formula & space group & system & theory & remark & result \\
\hline
Cs2NaAlBr5F & I4mm & - & r2SCAN+D3(BJ) & - & directional harmonic mean hole mass ⟨1/mh*⟩⁻¹ 0.998 m_e; largest normal-mode wavenumber at the simulation cell's Brillouin-zone center 623.4 1/cm \\
RbSe3Br & R3m, no. 160 & - & LDA & doubtful & directional harmonic mean hole mass ⟨1/mh*⟩⁻¹ 2.386 m_e \\
LiMgTlF4 & I4mm & - & r²SCAN & - & directional harmonic mean hole mass ⟨1/mh*⟩⁻¹ 1.270 m_e \\
Cs2VOF5 & I4mm, no. 107 & - & r2SCAN+D3(BJ)-ATM & doubtful & directional harmonic mean hole mass ⟨1/mh*⟩⁻¹ 6.065 m_e \\
RbSnSb & P3m1, no. 156 & - & PBEsol+D3 & doubtful: the gap is so narrow that the bands may be inverted & directional harmonic mean hole mass ⟨1/mh*⟩⁻¹ 0.179 m_e \\
LuSc3In2N6 & P3m1, no. 156 & - & SOGGA & - & directional harmonic mean hole mass ⟨1/mh*⟩⁻¹ 0.405 m_e \\
SnPtS4 & P3m1, no. 156 & 1 + 1 superlattice & MS-PBEl & - & directional harmonic mean hole mass ⟨1/mh*⟩⁻¹ 1.139 m_e \\
PbB2SiO6 & R-3, no. 148 & - & AK13 & doubtful & directional harmonic mean hole mass ⟨1/mh*⟩⁻¹ 1.787 m_e \\
Ca2ThTe3S & Amm2, no. 38 & - & r²SCAN & doubtful & directional harmonic mean hole mass ⟨1/mh*⟩⁻¹ 1.515 m_e \\
RbCdIrBr6 & P312, no. 149 & - & HISS & doubtful & directional harmonic mean hole mass ⟨1/mh*⟩⁻¹ 2.575 m_e \\
Li4GaBr5 & I4/m, no. 87 & - & rev-vdW-DF2 & - & directional harmonic mean hole mass ⟨1/mh*⟩⁻¹ 0.504 m_e \\
MgHgS2 & Pmc21 & - & PBEsol+D3(BJ) & - & directional harmonic mean hole mass ⟨1/mh*⟩⁻¹ 0.428 m_e \\
NaAg2InCl6 & R3, no. 146 & - & N12 & doubtful & directional harmonic mean hole mass ⟨1/mh*⟩⁻¹ 2.717 m_e \\
SnPbYI7 & Cm, no. 8 & - & TASK & - & directional harmonic mean hole mass ⟨1/mh*⟩⁻¹ 1.707 m_e \\
zinc hexafluorostannate (ZnSnF6) & Fm-3m, no. 225 & - & PBEsol & doubtful & directional harmonic mean hole mass ⟨1/mh*⟩⁻¹ 1.193 m_e \\
PbCdSTe & R3m, no. 160 & - & PBEsol & - & directional harmonic mean hole mass ⟨1/mh*⟩⁻¹ 0.502 m_e; polycrystalline shear modulus in the Voigt-Reuss-Hill approximation 9.30 GPa; isotropic Young's modulus in the Voigt–Reuss–Hill (VRH) scheme 24.89 GPa; elastic constant C11 63.74 GPa; elastic constant C12 47.70 GPa \\